r2SCAN+rVV10 gives RP-phase Sr<sub>2</sub>TiO<sub>4</sub> co-doped with 2 K at the Sr site and 2 Ta at the Ti site per 4 f.u. (lowest arrangement found, stress-free, space group P4mm) (remark: not checked against measurements) an effective coordination number of K of 8.5, a largest displacement of K from its ideal site of 0.18 Å, a mean bond length of Ti of 1.960 Å, a shortest bond of Ti of 1.903 Å, an effective coordination number of Ti of 5.9 and a largest displacement of Ti from its ideal site of 0.03 Å.